| Formula | Functional | Remark | n-type Schottky barrier height [eV] | p-type Schottky barrier height [eV] |
|---|---|---|---|---|
| HgCdO₂(11-1) with a Ta₃B₂(111) overlayer | r²SCAN+rVV10 with HSE06 band edges | this method failed a lab check: a barrier's change between two metals on one substrate | -0.15 | 2.00 |